Simulation summary

When monoclinic Pt2TaS3TeSe2 (space group Cm) is calculated with mBEEF (remark: doubtful: it includes the strain energy of another functional's geometry), the energy of mixing from TaPt2S3Se3 and TaPt2S3Te3 in the Cm structure is -36.18 meV/atom.